Task: estimate the r2SCAN meta-GGA result for Na migration by the interstitial mechanism in Ni2Si (space group Pnma) (axes b < a < c).
Answer: Bader charge of Na (in the lowest state) 0.76 e, magnetic moment of Na (in the lowest state) 0 μB, relaxation volume (in the lowest state) 26.3 Å³, shortest Na-Si distance (in the lowest state) 2.55 Å and shortest Na-Ni distance (in the lowest state) 2.63 Å

Task: estimate the r2SCAN meta-GGA result for Na diffusion via vacancies in hexagonal niobium disilicide (space group P6<sub>2</sub>22) (replacing silicon, with a silicon-site vacancy as its partner).
Answer: Bader charge of Na (at the transition state) 0.72 e, magnetic moment of Na (at the transition state) 0 μB, relaxation volume (at the transition state) 8.4 Å³, shortest Na-Si distance (at the transition state) 2.62 Å and shortest Na-Nb distance (at the transition state) 2.75 Å